Ba5Sr3Ca2Zn2 intermetallic (space group #107), I4mm site ordering, fraction of unlike pairs = 29% by HSE06 hybrid DFT => computed band gap 0.00 eV
SrZnSn (space group P-6m2) by DFT-LDA => near-Fermi-level density of states (DOS, window half-width ≈ 0.2 eV) 0.442 states/eV per atom
Pt4NiCu3 intermetallic (space group #123), -1.5% strain applied along the [100] axis by r2SCAN meta-GGA => computed band gap 0.00 eV
W2Mo5Co intermetallic (space group #47) by EAM (force field) => atomic volume 15.4 Å³/atom
Li2SiTe3 (space group #44) by MACE-MPA-0 (machine-learned potential) => lowest zone-center optical phonon frequency (negative if imaginary) 36.38 cm-1
HfRu3C (hafnium ruthenium carbide) (space group #221) by WC => near-Fermi-level density of states (DOS, window half-width ≈ 0.2 eV) 0.291 states/eV per atom
Mn3FePd2 intermetallic (space group #123) by MACE-MPA-0 (machine-learned potential) => isotropic shear modulus μ (Hill approximation) 61.65 GPa, Hill-averaged Young's modulus 160.8 GPa, elastic tensor component C11 190.0 GPa, elastic tensor component C12 91.04 GPa, elastic tensor component C13 123.5 GPa, elastic tensor component C33 182.8 GPa
Sr2Ag2MnO2Se2 (space group #139) by DFT-LDA => net magnetic moment μ 0.48 μB per atom